Computed values

Calculations on a Zn atom (bonded to 4 O; 3.82 Å from the defect) at an O vacancy holding two H (charge 0; as two H on metals; the missing O was bonded to 2 In and 1 Ga; nearest metals Ga at 1.9 Å, In at 2.3 Å, In at 2.3 Å, In at 3.5 Å and Zn at 4.0 Å) in amorphous InGaZnO4 of low density (4.75 g/cm³) with r2SCAN (remark: such values missed their lab check; a learned potential made the glass) yield a quadrupole coupling C_Q of ⁶⁷Zn of 22.1 MHz and a field-gradient asymmetry η of 0.44.